Task: estimate the r2SCAN+D3(BJ) result for GaInS₂ (space group R3m, no. 160) (under biaxial strain of -2% in the (0001) plane).
Answer: strain along the (0001) plane normal 1.222 %

Task: estimate the DFT (r2SCAN) result for Au₂ScYGe₂ (space group P3m1, no. 156) (under biaxial strain of +1.6% in the (0001) plane).
Answer: strain along the (0001) plane normal -1.287 %

Q: What does hybrid DFT (HSE06) give for GaInPAs (space group R3m, no. 160) (under biaxial strain of -4.5% in the (0001) plane)?
A: The strain along the (0001) plane normal is 2.387 %.

Q: What does DFT (r2SCAN) give for SnSi5C6 (space group P3m1) (-0.8% biaxial strain in the (0001) plane)?
A: The strain along the (0001) plane normal is 0.168 %.

Q: What does hybrid DFT (HSE06) give for TiNa₂TeO₆ (space group R3, no. 146) (under biaxial strain of -1.6% in the (0001) plane)?
A: The strain along the (0001) plane normal is 0.917 %.

Q: What does r2SCAN+D3(BJ) give for Sn₂SSeTe₂ (space group P3m1, no. 156) (under biaxial strain of -2% in the (0001) plane)?
A: The strain along the (0001) plane normal is 2.394 %.

Q: What does hybrid DFT (HSE06) give for Al₃InAs₂Sb₂ (space group R3m, no. 160) (under biaxial strain of -1.5% in the (0001) plane)?
A: The strain along the (0001) plane normal is 0.804 %.

Task: estimate the DFT (r2SCAN) result for Sc₂C (space group P-3m1, no. 164) (under biaxial strain of -1% in the (0001) plane).
Answer: strain along the (0001) plane normal 0.186 %

Q: What does DFT (r2SCAN) give for Ca₂SrAs₂ (space group P-3m1, no. 164) (under biaxial strain of -1.2% in the (0001) plane)?
A: The strain along the (0001) plane normal is 1.285 %.

Q: What does DFT (r2SCAN) give for BaMgPH (space group P63mc) (-3% biaxial strain in the (0001) plane)?
A: The strain along the (0001) plane normal is 2.119 %.

Q: What does DFT (r2SCAN) give for Al₄CdAs₄S (space group R3m, no. 160) (under biaxial strain of +0.75% in the (0001) plane)?
A: The strain along the (0001) plane normal is -0.399 %.

Q: What does DFT (r2SCAN) give for Ga2AlP3 (space group P3m1) (-1% biaxial strain in the (0001) plane)?
A: The strain along the (0001) plane normal is 0.464 %.